{"compound": "Hg3AgScY", "space_group": "P1, triclinic", "method": "GAM", "remark": "doubtful: it includes the strain energy of another functional's geometry", "YScAg4–YScHg4 mixing energy (C2/m endmembers as reference) [meV/atom]": 62.89}
{"compound": "HgAg7Sc2Y2", "space_group": "P1, triclinic", "method": "r2SCAN", "remark": "doubtful: it includes the strain energy of another functional's geometry", "YScAg4–YScHg4 mixing energy (C2/m endmembers as reference) [meV/atom]": -14.65}